Calculated properties

the filling of voids (the only filling that fitted) run on V3O4 (I4/mmm) finished: incorporated Li content x (atoms/f.u.) = 1